elementary step Ti(HF)(NH)F* → Ti(NH)F* + HF* on TiN(100) with mixed N/Ti termination | rev-vdW-DF2 (remark: freeing the products takes more than this barrier; a reactant or product has no intact minimum) | TS Ti···F distance (bond cleavage): 3.12 Å | abs(ν$_{imag}$) at the TS, rigid slab: 63 cm^-1 | total net Bader charge of the adsorbed species in the TS geometry: -0.40 e | E$_{ZPE}$(TS) − E$_{ZPE}$(IS): -0.01 eV